DFT results

- aqueous half-reaction [Ru(OH)3(H2O)3] + H⁺ + e⁻ ⇌ [Ru(OH)2(H2O)4]: r²SCAN-D4/SMD//B3LYP-D4 with 12 explicit outer waters (remark: the method's mean absolute error on like measurements is 0.30 V) E°_red (vs. SHE) -0.65 V
- aqueous half-reaction [Fe(C2H9N2)(OH)(H2O)4]³⁺ + e⁻ ⇌ [Fe(C2H8N2)(H2O)4]²⁺ + H2O, ligand, in any protonation state: ethylenediamine: ωB97M-V/SMD//B3LYP-D4 with 12 explicit outer waters (remark: the method's mean absolute error on like measurements is 0.19 V) E°_red (vs. SHE) 0.96 V
- aqueous half-reaction [VO(OH)2(H2O)2] + H2O + H⁺ + e⁻ ⇌ [V(OH)3(H2O)3]: r²SCAN-D4/SMD//B3LYP-D4 with no outer waters (remark: the same calculation in ωB97M-V/SMD missed its lab check; the method's mean absolute error on like measurements is 0.26 V) E°_red (vs. SHE) -0.30 V
- aqueous half-reaction [Ni(OH)(H2O)5]²⁺ + H⁺ + e⁻ ⇌ [Ni(H2O)6]²⁺: LC-ωPBE-D3(BJ)/SMD//B3LYP-D4 with no outer waters (remark: the same calculation in ωB97M-V/SMD missed its lab check; the method's mean absolute error on like measurements is 0.44 V; a ligand is largely a radical, so the oxidation state is only formal) E°_red (vs. SHE) 2.79 V